Simulation summary

- Ti4Pd (space group I4/mmm): r²SCAN+SOC density of states within about 0.2 eV of the Fermi level 1.278 states/eV per atom
- Zr3GeO8 (space group I-42m), La substituting for Zr (8-fold site), 1 in 12: r2SCAN substitution energy 3.42 eV
- Ba6In2O (space group P21/c), neutral interstitial N, pure-element reservoirs, 36-atom supercell: PBEsol defect formation energy -2.02 eV
- PtPd4Bi(100) surface (space group C2/m), 9.3 Å thick film: rev-vdW-DF2 density of states within about 0.2 eV of the Fermi level 0.771 states/eV per atom